B2 CoAl [Pm-3m], Ga substituting for Al, 1 in 16
functional: GGA-PBEsol
remark: doubtful
DOS near EF (about ±0.4 eV): 0.437 states/eV per atom

In2GaAs2Sb [P3m1], Hg atom occupying a Ga lattice site (Hg_Ga), site fraction 1/4
functional: PW91
DOS near EF (about ±0.4 eV): 0.142 states/eV per atom

Hf4Ni7Ge6 [Im-3m], Pd substituting for Ni (6-fold site), 7.14% Pd
functional: LDA (VWN)
DOS near EF (about ±0.4 eV): 0.724 states/eV per atom

In2Ga2As3Sb [R3m], Sn atom occupying a Ga lattice site (Sn_Ga) (next to 3 As and 1 Sb), Sn doping level: 25%
functional: GGA-PBE
DOS near EF (about ±0.4 eV): 0.142 states/eV per atom

WNbTe4, neutral Nb-on-Te antisite (Nb_Te) (next to 2 Nb and 1 W) in a sheet, calculated in a cell of 36 atoms
functional: GGA-PBEsol
DOS near EF (about ±0.4 eV): 0.484 states/eV per atom

Hf3ZrC2N2 [Pm], neutral N vacancy (V_N) (next to 4 Hf and 2 Zr), calculated in a cell of 32 atoms
functional: GGA-PBEsol
DOS near EF (about ±0.4 eV): 0.233 states/eV per atom

TiMoS2Se2 [P3m1]
functional: PBE+D3(BJ)
DOS near EF (about ±0.4 eV): 0.292 states/eV per atom

ZrTiPd2Si4 [Pm], neutral Pd interstitial, 32-atom cell
functional: GGA-PBEsol
remark: doubtful: the cell, or its vacuum, may be too small for this result
DOS near EF (about ±0.4 eV): 0.478 states/eV per atom

ZrTaAlC [P-6m2]
functional: GGA-PBE
DOS near EF (about ±0.4 eV): 0.359 states/eV per atom

CoCu3 [Pm-3m]
functional: RPBE
remark: doubtful
DOS near EF (about ±0.4 eV): 1.028 states/eV per atom
spin polarization ratio near the Fermi energy: -69.91 %

YCo2Ni2B [C222]
functional: GGA-PBEsol
remark: doubtful
DOS near EF (about ±0.4 eV): 1.000 states/eV per atom
spin polarization ratio near the Fermi energy: -17.34 %
highest spin magnetic moment among all atomic sites: 0.259 μ_B

ordered Ta0.5Nb0.5N [Pm]
functional: TPSS
DOS near EF (about ±0.4 eV): 0.124 states/eV per atom

A15 Mo3Ge [Pm-3n], Ga atom occupying a Ge lattice site (Ga_Ge), site fraction 1/8
functional: GGA-PBE
DOS near EF (about ±0.4 eV): 0.520 states/eV per atom

SrCu2O3 [Pmmn], N atom occupying an O lattice site (N_O) (6-fold site), N doping level: 16.7%
functional: WC
DOS near EF (about ±0.4 eV): 0.371 states/eV per atom

C14 HfAl2 [P63/mmc], Ta substituting for Hf, 1 in 12
functional: r²SCAN
DOS near EF (about ±0.4 eV): 0.310 states/eV per atom

LaAlRu [Imma]
functional: r²SCAN
DOS near EF (about ±0.4 eV): 0.683 states/eV per atom